Simulation summary

With DFT (LDA), we obtain for InB3N3P (space group P3m1) a density of states within about 0.2 eV of the Fermi level of 0.270 states/eV per atom.
With MS2, we obtain for a 2D slab of magnesium iodide (uniaxial strain of +1.6% in the sheet plane, transverse to the shortest primitive vector) a lowest optical phonon at the zone centre (negative if imaginary) of 61.21 cm⁻¹.
With PET-MAD-S 1.6 (machine-learned potential), we obtain for ZrTiO4 (space group Pmmm) (+2% uniaxial strain along [001], other dimensions held) an energy relative to the unstrained cell of 6.196 meV/atom and a uniaxial stress, positive in tension of 8.291 GPa.
With DFT-PBE, we obtain for ordered Ga0.25Al0.75N (space group P-43m) (under biaxial strain of -1% in the (001) plane) an energy relative to the unstrained cell of 1.972 meV/atom and a mean in-plane stress, positive in tension of -2.758 GPa.
Calculations on VCrMo2N4 (space group P-3m1) (-3.6% biaxial strain in the (0001) plane, other dimensions held) with DFT-PBE (remark: doubtful) yield a density of states within about 0.2 eV of the Fermi level of 0.545 states/eV per atom, an energy relative to the unstrained cell of 63.81 meV/atom and a mean in-plane stress, positive in tension of -33.09 GPa.
With PW91, we obtain for Na2H2SbI (space group Pm) (remark: doubtful: it includes the strain energy of another functional's geometry) a formation energy of -0.42 eV/atom.
With SevenNet-0 (machine-learned potential), we obtain for the Fe-Co-Mn compound Fe3Co2Mn (space group P-3m1) a shear modulus (Hill average) of 57.56 GPa, a Young's modulus (Hill average) of 140.6 GPa, an elastic constant C11 of 241.4 GPa, an elastic constant C12 of 37.56 GPa, an elastic constant C13 of -25.64 GPa and an elastic constant C33 of 301.6 GPa.
Calculations on a 2D slab of boron arsenide with PBE+D3(BJ) yield an ionization energy of 5.01 eV.